First-principles data

Crystal & Symmetry & Theory & Change of the mean refractive index with pressure [10⁻³ per GPa] & Largest stress-optic coefficient [per TPa] & Largest acousto-optic figure of merit for longitudinal sound [10⁻¹⁵ s³/kg] & Largest Brillouin figure n⁷p²/ρv [10⁻⁹ m² s/kg] \\
\hline
Ga$_{2}$Si$_{2}$O$_{7}$ & C2/c & r2SCAN+rVV10 & 1.92 & 4.33 & 1.29 & 33.0 \\
Ruddlesden-Popper Ba$_{2}$ZrO$_{4}$ & - & r2SCAN+rVV10 & 1.96 & 4.90 & 1.90 & 48.9 \\
InGa$_{2}$P$_{3}$ & Imm2 & r2SCAN+rVV10 & -11.89 & 21.45 & 24.67 & 155 \\
BiGeTe$_{3}$ & R$\bar{3}$ & r2SCAN+rVV10 & 249.58 & 276.11 & 9191.1 & 43356.8 \\
Mg$_{2}$CdZnS$_{4}$ & Pmn2$_{1}$ & r2SCAN+rVV10 & 1.34 & 13.4 & 0.77 & 46.2 \\
Zn$_{2}$GeTe$_{4}$ & I$\bar{4}$ & r2SCAN+rVV10 & 28.61 & 34.16 & 71.60 & 2230.5 \\
Cu2ZnSiTeS3 & P1 & r2SCAN+rVV10 & 2.45 & 33.1 & 8.63 & 468.9 \\
CuCd$_{2}$AlS$_{4}$ & I$\bar{4}$ & r2SCAN+rVV10 & -1.26 & 31.25 & 8.32 & 112 \\